Crystal	Space group	Method	Remark	Result	expt.
Tl2PdF5	P4/mmm	r²SCAN	-	formation enthalpy -1.8 eV per atom	-
PbFCl-type SmOCl	-	r²SCAN	-	formation enthalpy -3.4 eV per atom	formation enthalpy = -1000.4 kJ/mol, or -3.4562 eV/atom (tetragonal, 298 K)
Zn₃O(SO₄)₂	P2₁/m	HSE	-	calculated E_gap 5.6 eV	-
Bi₂Si₃O₉	P6₃/m	strained cells' levels (r2SCAN, without spin-orbit coupling)	-	deformation potential E_def of the valence band 2.8 eV	-
D03 Fe₃Ga(211)	-	r²SCAN	-	WF 4.2 eV	-
Sc₃Ti₅N₈	R3̄m	r²SCAN	-	r2SCAN Fermi-surface spread of the superconducting gap Δ_k, including any spin-orbit correction 61 %; clean-limit λ_L (r2SCAN, SOC-corrected where applicable) 47 nm; ξ_0 (clean limit, r2SCAN + any SOC correction) 134 nm; λ⟨ω²⟩ (r2SCAN, with any SOC correction) 1037 meV²; logarithmic moment ω_log of the Eliashberg spectral function at the r2SCAN level, after any spin-orbit correction 34.1 meV	-
SrZnAsF(102)	P4/nmm	r²SCAN	-	surface energy γ 0.6 J m⁻²	-
Hf₄ZrN₅	I4/m	GGA-PBEsol	-	V/N 11 Å3/atom	-
Sc₃Mo₄	I4/mmm	r²SCAN	-	magnetization M 0.0 μB/atom	-
Hf₄CN	Imma	r²SCAN	-	formation enthalpy -1.0 eV per atom	-
NiRu₂Al₃	Cmmm	r2SCAN, for the best-conducting or the mean polarisation	above a zero of ε1 at 1.50 eV that is too damped to count	lowest plasmon energy (best-conducting or mean polarization) 21.26 eV	-
YZr3N4	Cmmm	GGA-PBEsol	-	bulk resistivity at room temperature 14 μΩ-cm	-